β-gallium(III) oxide (C2/m, no. 12), defect pair of the O self-interstitial and the O self-interstitial (Oᵢ–Oᵢ), charge +1, spin 1/2, about C1 symmetry, nucleus: O with 1 O at 1.43 Å and 2 Ga at 1.89 to 1.94 Å, 2.46 Å from the atom with the most spin / DD-PBE0 on HSE06 geometries (remark: this charge is never the stable one) / ¹⁷O hyperfine coupling (Axx + Ayy + Azz)/3: -2.46 MHz / A_dip(¹⁷O) (A∥ = A_iso + 2A_dip): -2.79 MHz / ¹⁷O quadrupole coupling constant: -15.5 MHz / net spin within the atom's Voronoi cell: 0.012 electrons
PZT 50/50 (Pb₂ZrTiO₆) (R3m, no. 160), N substituting for O (N(O)), Wyckoff site 9b, coordinated by 1 Zr, 1 Ti and 1 Pb at an average distance of 2.19 Å / HSE (remark: a further charge may be stable; not checked against measurements) / most positive stable charge state: 5 e / lowest stable charge state q: -1 e
CH₂C(C)CH₂ on Mo(111) / rev-vdW-DF2 / net Bader charge of the adsorbate: -1.54 e / change in work function due to adsorption of one adsorbate per 1.2 nm²: -0.18 eV / highest harmonic wavenumber of the adsorbate: 3105 cm⁻¹
clean RuAl(110), S atom (in C4H9S; bonded to C, and to 2 Ru of the surface) of reacted BuSH (split into C4H9S (on Ru) and H (on Ru)), coverage 1.00 × 10¹⁴ cm⁻² / RPBE ΔSCF on r2SCAN+rVV10 geometries (remark: not checked against measurements; other products may be lower) / core-level S 2p3/2 binding-energy shift (relative to S bonded to H and C in gaseous BuSH, after adding the adsorbate-free surface's work function): -2.11 eV
the gas-phase ion-pair formation e⁻ + SnF4(SMe2) → SnF3(SMe2)⁺ + F⁻ + e⁻ / r2SCAN-D4//ωB97X-D3(BJ) (remark: not checked against measurements) / 0 K thermochemical threshold energy: 8.83 eV
amorphous HfO₂ with 6.7 OH per 100 Å² of surface, reaction Ru(tmm)(CO)3 → Ru(tmm)(CO)2* + CO (Ru(tmm)(CO)3 = tricarbonyl(trimethylenemethane)ruthenium) at a full inhibitor layer of bis(dimethylamino)dimethylsilane (bound by SiMe2(NMe2)2 + H* → SiC4H12N* + C2H7N; 1.7 per nm²), in-plane cell area 1.19 nm², pressure of the gas 10 Pa / transition-state theory on r2SCAN+rVV10 (remark: not checked against measurements; one patch of a glass that a learned potential made; with estimated vibrations) / base-10 logarithm of the per-site net rate in s⁻¹ at 150 °C, assuming no competing reactions: -18.9 / base-10 logarithm of the per-site net rate in s⁻¹ at 250 °C, assuming no competing reactions: -15.4 / base-10 logarithm of the per-site net rate in s⁻¹ at 350 °C, assuming no competing reactions: -13.0
wet-etch step in which aqueous H₂O₂ breaks the Al-O bond of the Al₂O₃ cluster model Al(OH)₂(H₂O)-OAl(OH)₂(H₂O) while keeping its own O-O bond, 3 additional explicit water molecules, 1 M etchant, pathway in which the metal first binds the incoming group / ωB97M-V/C-PCM//B3LYP-D4 (remark: this method missed its lab check; the change with temperature is unreliable; the metal has fewer neighbors than in many solids, so may react far more easily than its film; the metal may hold too few waters; ωB97M-V's barriers on metals are below measured ones; forms with a further bridge, which can be much lower, were left out) / base-10 logarithm of the per-bond Eyring rate in s⁻¹ at 80 °C and an etchant concentration of 1 mol L⁻¹: 2.4
SiF₄ on Ir(111) / r2SCAN+rVV10//rev-vdW-DF2 (remark: the same calculation in rev-vdW-DF2 missed its lab check on binding energies) / harmonic free energy of adsorption at 10 Pa and 200 °C: 0.74 eV / harmonic free energy of adsorption at 10 Pa and 300 °C: 0.94 eV / harmonic free energy of adsorption at 10 Pa and 400 °C: 1.15 eV
polar orthorhombic (Pca21) ZrO2 with La on 6.25% of the cation sites and Mo on 3.12% of the cation sites, stress-free, one quasi-random Zr29La2MoO64 cell / GGA-PBEsol (remark: not checked against measurements) / tr(ε∞)/3: 5.61
gaseous PMe2(NHtBu) / PBE0-D3(BJ) / electric dipole moment: 1.40 D / HOMO energy level: -6.36 eV / calculated HOMO–LUMO gap: 6.13 eV / ZPE correction to the electronic energy: 561.8 kJ mol⁻¹ / S°(298 K): 431 J/(mol K) / ω of the strongest IR band (harmonic): 1263 cm⁻¹
addition reaction MoO₂Cl₂ + NH₃ → MoO(NH₂)(OH)Cl₂ in the gas phase / r2SCAN-D4//ωB97X-D3(BJ) (remark: not checked against measurements) / ΔH_rxn at 298 K: 18.9 kJ mol⁻¹
zirconium nitride (ZrN) (Fm3̄m, no. 225), Pt diffusing by the vacancy mechanism, substitutional on the N site, paired with V_N / r²SCAN / Bader charge of Pt in the lowest-energy configuration: -1.80 e / magnetic moment of Pt in the lowest-energy state: 0.0 Bohr magnetons / relaxation volume in the lowest-energy state: 17.6 Å^3 / minimum Pt-Zr distance in the ground state: 2.50 angstrom